First-principles data

At the rVV10 level, Pt3 S3 Se1 Te2 (P3m1) ((0001)-plane biaxial strain: -1.2%) shows a lowest optical phonon at the zone centre (negative if imaginary) of 28.78 cm⁻¹.

According to DFT (PBEsol), Ag1 Al1 Se4 Si1 (I-4) has a lowest optical phonon at the zone centre (negative if imaginary) of 51.53 cm⁻¹, a mean electronic relative permittivity of 7.587, a mean lattice thermal conductivity at 300 K of 2.415 W/(m K), a lattice thermal conductivity across the c axis at 300 K of 2.416 W/(m K), a lattice thermal conductivity along the c axis at 300 K of 2.414 W/(m K) and a mean lattice thermal conductivity at 300 K with a single isotope of each element of 2.448 W/(m K).